r²SCAN run on Cu3Au-type MnNi3 finished: elastic shear modulus = 100 GPa, E-modulus = 256 GPa
r²SCAN+U run on BO3W (P63/m, #176) finished: elastic shear modulus = 32 GPa, E-modulus = 82 GPa